Computed values

- bare C54-phase TiSi$_{2}$(001), reaction Hf(NMe2)4 → Hf(NMe2)3* + NMe2* (Hf(NMe2)4 = tetrakis(dimethylamido)hafnium) at a full inhibitor layer of ethanol (bound by EtOH → C2H5O* + H*; 5.1 per nm²), in-plane cell area 1.57 nm², pressure of the gas 10 Pa: transition-state theory on rev-vdW-DF2//r2SCAN+rVV10 (remark: not checked against measurements; from a constrained structure, not a true saddle; the final products' energy is unknown; the inhibitors move aside, over an unknown barrier; the slab has a lower form; with estimated vibrations) log10 of the net rate per site in s⁻¹, ignoring competing reactions (150 °C) -34.4, log10 of the net rate per site in s⁻¹, ignoring competing reactions (250 °C) -29.2, log10 of the net rate per site in s⁻¹, ignoring competing reactions (350 °C) -25.7
- bare W(110), reaction AlEt3 → AlEt2* + Et* (AlEt3 = triethylaluminium) at a full inhibitor layer of aniline (bound by aniline → C6H6N* + ½ H2; 2.7 per nm²), less one molecule per cell,, 1.48 nm² cell, gas at 10 Pa: transition-state theory on rev-vdW-DF2//r2SCAN+rVV10 (remark: not checked against measurements; the product can fall back, so it assumes a further step that takes 1 s; with estimated vibrations) log10 of the net rate per site in s⁻¹, ignoring competing reactions (150 °C) 2.6, log10 of the net rate per site in s⁻¹, ignoring competing reactions (250 °C) 2.1, log10 of the net rate per site in s⁻¹, ignoring competing reactions (350 °C) 0.0
- amorphous HfO2 with 6.7 OH per nm², reaction O-H* + Y(MeCp)3 → O-Y(MeCp)2* + MeCpH (Y(MeCp)3 = tris(methylcyclopentadienyl)yttrium), 1.19 nm² cell, gas at 10 Pa: transition-state theory on ωB97M-V//r2SCAN+rVV10 (remark: r2SCAN+rVV10 missed its lab check on sticking probabilities; a lower path may exist; crowded by its periodic images; one patch of a glass that a learned potential made) log10 of the net rate per site in s⁻¹, ignoring competing reactions (150 °C) 3.1, log10 of the net rate per site in s⁻¹, ignoring competing reactions (250 °C) 3.9, log10 of the net rate per site in s⁻¹, ignoring competing reactions (350 °C) 3.2, log10 of the net rate per site in s⁻¹, ignoring competing reactions (450 °C) 2.4
- low-cristobalite SiO$_{2}$(101) carrying 4.9 surface-bound OCH$_{3}$ species per nm², reaction Mo(CO)6 → Mo(CO)5* + CO, in-plane cell area 1.63 nm², pressure of the gas 10 Pa: transition-state theory on rev-vdW-DF2//r2SCAN+rVV10 (remark: this method missed its lab check on sticking probabilities; a lower, reacted state exists) log10 of the net rate per site in s⁻¹, ignoring competing reactions (150 °C) -13.6, log10 of the net rate per site in s⁻¹, ignoring competing reactions (250 °C) -11.1, log10 of the net rate per site in s⁻¹, ignoring competing reactions (350 °C) -9.3, log10 of the net rate per site in s⁻¹, ignoring competing reactions (450 °C) -8.0
- W native oxide, modeled as a-WO$_{3}$ with 4.1 OH/nm², reaction [C2H3O2]* + MoCl5 → Cl* + [C2H3O2]MoCl4 at a full inhibitor layer of acetic acid (bound by AcOH + OH* → C2H3O2* + H2O; 3.4 per nm²), less one molecule per cell,, in-plane cell area 1.46 nm², pressure of the gas 10 Pa: transition-state theory on optB88-vdW//r2SCAN+rVV10 (remark: not checked against measurements; from a constrained structure, not a true saddle; one patch of a glass that a learned potential made; with estimated vibrations) log10 of the net rate per site in s⁻¹, ignoring competing reactions (250 °C) -2.1, log10 of the net rate per site in s⁻¹, ignoring competing reactions (400 °C) -1.8, log10 of the net rate per site in s⁻¹, ignoring competing reactions (550 °C) -1.5
- bare TiN(100) surface, reaction [C4H9S]* + MoO2Br2 → Br* + [C4H9S]MoO2Br* at a full inhibitor layer of butanethiol (bound by BuSH → C4H9S* + ½ H2; 5.6 per nm²), less one molecule per cell,, in-plane cell area 1.78 nm², pressure of the gas 10 Pa: transition-state theory on optB88-vdW//r2SCAN+rVV10 (remark: not checked against measurements; a higher saddle may lie on the way; from a constrained structure, not a true saddle; in the adsorbed product the ligand only bridges to the surface; its electronic state is in doubt; other bonds change too; the product can fall back, so it assumes a further step that takes 1 s; the reference layer relaxed to a lower form; the top is only an upper limit; the top may be a constrained point on the way into the layer; the top of the way in, as none of the reaction's own was located; with estimated vibrations) log10 of the net rate per site in s⁻¹, ignoring competing reactions (250 °C) -3.7, log10 of the net rate per site in s⁻¹, ignoring competing reactions (400 °C) -3.3
- Si(100)-(2×1), with one H on each dimer atom, carrying the product of MoOF4 → MoOF4* (with new covalent bonds, with further changes of bonds), reaction MoF4(μ-O)* + H2 → MoHF3(μ-O)* + HF, in-plane cell area 1.18 nm², pressure of the gas 10 Pa: transition-state theory on optB88-vdW//r2SCAN+rVV10 (remark: not checked against measurements; a higher saddle may lie on the way; other bonds change too; the precursor's own reaction is doubtful; the saddle may be that of another motion) log10 of the net rate per site in s⁻¹, ignoring competing reactions (150 °C) -4.9, log10 of the net rate per site in s⁻¹, ignoring competing reactions (250 °C) -3.0, log10 of the net rate per site in s⁻¹, ignoring competing reactions (350 °C) -1.8, log10 of the net rate per site in s⁻¹, ignoring competing reactions (450 °C) -1.0
- amorphous MoO3 with 4.1 OH per nm² (a model of molybdenum's native oxide), carrying the product of O-H* + Ru(dmpd)2 → O-Ru(dmpd)* + Hdmpd, reaction Ru(dmpd)* + H2 → RuH(dmpd)* + H* (with that H on an atom that held the fragment), 1.46 nm² cell, gas at 10 Pa: transition-state theory on optB88-vdW//r2SCAN+rVV10 (remark: not checked against measurements; from a constrained structure, not a true saddle; its electronic state is in doubt; one patch of a glass that a learned potential made; the precursor's own reaction is doubtful; the product can fall back, so it assumes a further step that takes 1 s; with estimated vibrations) log10 of the net rate per site in s⁻¹, ignoring competing reactions (150 °C) -9.3, log10 of the net rate per site in s⁻¹, ignoring competing reactions (250 °C) -9.0, log10 of the net rate per site in s⁻¹, ignoring competing reactions (350 °C) -9.3, log10 of the net rate per site in s⁻¹, ignoring competing reactions (450 °C) -9.5
- bare ruthenium(0001), reaction [C4H7O]* + HfCp2Me2 → Me* + [C4H7O]Hf(C5H5)2Me* (HfCp2Me2 = bis(cyclopentadienyl)dimethylhafnium) at a full inhibitor layer of butanal (bound by butanal → C4H7O* + ½ H2; 3.8 per nm²), in-plane cell area 1.57 nm², pressure of the gas 10 Pa: transition-state theory on r2SCAN+rVV10 (remark: not checked against measurements; the product can fall back, so it assumes a further step that takes 1 s; with estimated vibrations) log10 of the net rate per site in s⁻¹, ignoring competing reactions (150 °C) -3.7, log10 of the net rate per site in s⁻¹, ignoring competing reactions (250 °C) -5.6, log10 of the net rate per site in s⁻¹, ignoring competing reactions (350 °C) -7.0
- OH-covered wurtzite CoO(0001) (5.7 bridging OH/nm²) as a model for the native oxide on Co, reaction O-H* + HfCp2Me2 → O-Hf(C5H5)Me2* + CpH (HfCp2Me2 = bis(cyclopentadienyl)dimethylhafnium), in-plane cell area 1.40 nm², pressure of the gas 10 Pa: transition-state theory on r2SCAN+rVV10 (remark: this method missed its lab check on sticking probabilities; a lower path may exist; with estimated vibrations) log10 of the net rate per site in s⁻¹, ignoring competing reactions (150 °C) -2.4, log10 of the net rate per site in s⁻¹, ignoring competing reactions (250 °C) -2.2, log10 of the net rate per site in s⁻¹, ignoring competing reactions (350 °C) -2.0, log10 of the net rate per site in s⁻¹, ignoring competing reactions (450 °C) -1.9
- model ruthenium native oxide, disordered RuO$_{2}$ on Ru(0001), OH density 3.8 per nm², reaction O-H* + Ru(EtCp)2 → O-Ru(EtCp)* + EtCpH (Ru(EtCp)2 = bis(ethylcyclopentadienyl)ruthenium) at a full inhibitor layer of bis(dimethylamino)dimethylsilane (bound by SiMe2(NMe2)2 + H* → SiC4H12N* + C2H7N; 1.9 per nm²), less one molecule per cell,, in-plane cell area 1.57 nm², pressure of the gas 10 Pa: transition-state theory on optB88-vdW//r2SCAN+rVV10 (remark: not checked against measurements; its electronic state is in doubt; one patch of a glass that a learned potential made; with estimated vibrations) log10 of the net rate per site in s⁻¹, ignoring competing reactions (150 °C) -5.9, log10 of the net rate per site in s⁻¹, ignoring competing reactions (250 °C) -5.1, log10 of the net rate per site in s⁻¹, ignoring competing reactions (350 °C) -4.5
- bare Co(0001), reaction Hf(NMe2)4 → C8H23HfN4* + H* (by C-H scission; Hf(NMe2)4 = tetrakis(dimethylamido)hafnium) at a full inhibitor layer of butanal (bound by butanal → C4H7O* + ½ H2; 6.1 per nm²), 1.47 nm² cell, gas at 10 Pa: transition-state theory on r2SCAN+rVV10 (remark: not checked against measurements; a structure isn't fully relaxed; from a constrained structure, not a true saddle; the final products' energy is unknown; the inhibitors move aside, over an unknown barrier; with estimated vibrations) log10 of the net rate per site in s⁻¹, ignoring competing reactions (150 °C) -64.1, log10 of the net rate per site in s⁻¹, ignoring competing reactions (250 °C) -52.9, log10 of the net rate per site in s⁻¹, ignoring competing reactions (350 °C) -45.2